{"formula": "orthorhombic Al4 Zn1 Zr1", "sg": "#65", "xc": "r2SCAN", "perceptual lightness L*": 85, "a*": 0.00, "CIE 1976 b* coordinate": -2, "CIELAB chroma C*": 2}